Calculated properties

* tetragonal silver mercury indium sulfide AgHg2InS4 (space group #121), (001) surface plane, terminated by a half layer of Hg over 2 S: r²SCAN+rVV10 surface formation energy 0.30 J/m^2
* LiNbO3-type ZnTiO3 (space group R3c), (11-20) surface, ending in 2 O over O: DFT (r2SCAN) surface formation energy 1.36 J/m^2
* orthorhombic AgPSe (space group #62), (010) surface plane, terminated by AgPSe over AgPSe: DFT (r2SCAN) surface formation energy 0.28 J/m^2
* monoclinic Ti4CO5 (space group #12), (100) surface plane, terminated by TiO2 over Ti2CO: r²SCAN+U surface formation energy 0.82 J/m^2
* Ruddlesden-Popper distrontium iridium tetroxide, (103) surface plane, terminated by SrO (out of Sr2IrO2) over O, SrIrO (out of Sr2IrO2), O, O, Sr2IrO2, O, O, Sr2IrO2 and O: DFT (r2SCAN) surface formation energy 1.29 J/m^2
* cubic Sc-In compound Sc3In (space group #221), (110) surface plane, terminated by a half layer of ScIn over 2 Sc: DFT (r2SCAN) surface formation energy 1.43 J/m^2
* cubic YSn3, (110) surface plane, terminated by a half layer of Sn over YSn: DFT (r2SCAN) surface formation energy 0.55 J/m^2
* monoclinic strontium vanadium nitride SrVN2 (space group #14), (100) surface plane, terminated by Sr over N: DFT (r2SCAN) surface formation energy 0.72 J/m^2